| compound | space group | case | method | e²qQ/h of ²⁷Al [MHz] | atomic spin population (Voronoi partitioning) [electrons] |
|---|---|---|---|---|---|
| wurtzite AlN | P63mc | Ga on Al's site next to Zr on Al's site, charge 0, spin 1/2, about Cs symmetry, nucleus: Al with 4 N at 1.85 to 1.90 Å, 3.25 Å from the atom with the most spin, mean of 2 alike | DD-PBE0 on HSE06 geometries | 2.37 | 0.009 |
| alpha-Al2O3 | R-3c | Ga_Al–N_O, charge +2, spin 1/2, about C1 symmetry, nucleus: Al with 5 O at 1.84 to 1.98 Å and 1 N at 1.96 Å, 1.96 Å from the atom with the most spin | PBEsol on HSE06 geometries | 4.40 | -0.003 |